HSE06 on r²SCAN geometries gives a Zn atom (bonded to 5 O; 3.44 Å from the defect) at interstitial H (charge +1; as a hydroxyl; nearest metals Zn at 2.3 Å, Ga at 2.4 Å, Zn at 2.4 Å, In at 2.6 Å and Zn at 2.7 Å) in amorphous phase of InGaZnO₄ (3 K/ps quench) (remark: such values missed their lab check; a learned potential made the glass) a quadrupole coupling C_Q of ⁶⁷Zn of 27.2 MHz.